tetragonal RuCrNb<sub>2</sub> (P4/mmm, no. 123), (110) slab, film 8.7 angstroms in thickness by WC (remark: doubtful: it includes the strain energy of another functional's geometry) → surface energy 3.0 J/m²
tetragonal ZrOTe (P4/nmm, no. 129) by HISS+SOC → calculated smallest direct gap 1.547 eV, hole mass (harmonic mean over directions) 0.365 m_e
tetragonal CoFe<sub>4</sub>Si (P4/mmm, no. 123) by PBEsol → elastic constant C13 183.5 GPa, elastic constant C33 361.7 GPa, elastic constant C44 145.6 GPa, largest spin moment on one atom 2.690 μB, Poisson's ratio (Hill average) 0.289, longitudinal speed of sound in a polycrystal 6.939 km/s
tetragonal Ga<sub>2</sub>In<sub>6</sub>Ba (P4/mmm, no. 123) by PBEsol → bulk modulus 43 GPa
tetragonal NiCaSb<sub>2</sub> (P4/nmm, no. 129), neutral Ca vacancy, 32-atom cell, chemical potentials of the pure elements by HSE06 (remark: doubtful: it includes the strain energy of another functional's geometry) → formation energy 3.4 eV
Cd4Hg3S6Se (P1), Sb substituting for S (site 6 of 6), 1 in 12 by r2SCAN+D3(BJ)-ATM (remark: doubtful: it includes the strain energy of another functional's geometry) → substitution energy 2.2 eV
tetragonal Co<sub>2</sub>BaN<sub>2</sub> (I4/mcm, no. 140), C incorporated on the N sublattice, on 1 of 12 sublattice sites by HSE06 → density of states within about 0.4 eV of the Fermi level 0.219 states/eV per atom
MgRuO4 (P21/c) by MS0 → density of states within about 0.4 eV of the Fermi level 0.620 states/eV per atom
hexagonal GaSe (P-6m2, no. 187), In incorporated on the Se sublattice (site 2 of 2), on 1 of 16 sublattice sites by rVV10 (remark: doubtful) → substitution energy 2.6 eV
orthorhombic InBiO<sub>3</sub> (Pnma, no. 62), (001) slab, film 11.2 angstroms in thickness by LDA → electron affinity 3.1 eV
tetragonal CrPO<sub>5</sub> (P4/n, no. 85), two-dimensional (2D) nanosheet, 1-layer by r2SCAN+rVV10 → mean distance to the nearest neighbour 1.533 Å, lattice constant a 5.765 Å
tetragonal Fe<sub>3</sub>Ti<sub>2</sub>Zr (P4/mmm, no. 123), neutral Fe vacancy (next to 6 Fe, 4 Ti and 4 Zr), periodic cell with 54 atoms by AM05 (remark: doubtful) → density of states within about 0.4 eV of the Fermi level 0.585 states/eV per atom
Mn2CuCoSe4 (manganese copper cobalt selenide) (P-42m, #111) by PBEsol+DMFT → largest lasting moment of a d shell in the paramagnet 3.649 μB, largest instantaneous moment of a d shell 3.819 μB
monoclinic ordered Hf<sub>0.5</sub>Ti<sub>0.5</sub>S<sub>2</sub> (C2/m, no. 12), two-dimensional (2D) nanosheet, number of layers: 2 by HSE06+D3 → ionization potential 6.6 eV
monoclinic Zn<sub>5</sub>PtY<sub>2</sub> (P2<sub>1</sub>/m, no. 11) by HISS → density of states within about 0.4 eV of the Fermi level 0.392 states/eV per atom
cubic ZnIr<sub>7</sub> (Fm-3m, no. 225), neutral Ir vacancy (next to 10 Ir and 2 Zn), 32-atom supercell, Zn-rich conditions by r2SCAN-L (remark: doubtful: it includes the strain energy of another functional's geometry) → formation energy 1.4 eV